Simulation summary

When Y2GaInN4 (I-4m2) is calculated with AM05, the computed smallest direct gap is 1.507 eV. When an isolated sheet of ZrSSe is calculated with HSEsol (remark: doubtful), the electron affinity is 4.98 eV. When ZrVCN (P4/mmm) is calculated with DFT-PBEsol (remark: doubtful), the energy of formation is -0.92 eV/atom. When Al6Se5S (Cm) is calculated with r²SCAN+D3(BJ) (remark: doubtful), the mean electron mass is 0.47 m_e. When Mn2Ta2O7 (Fd-3m) (ferromagnetic) is calculated with PBEsol+U, the net moment is 0.91 μB/atom. When cubic ZrN ((001) plane strained biaxially by -3%) is calculated with PET-MAD-S 1.6 (machine-learned potential), the lowest optical phonon at the zone centre (negative if imaginary) is 452.7 cm⁻¹. We ran DFT-PBE on ZrTi3O8 (P-4m2) and found that its mean electron mass is 0.70 m_e. When Pb7Sn (P3m1) is calculated with revPBE (remark: doubtful: it includes the strain energy of another functional's geometry), the energy of formation is 0.22 eV/atom.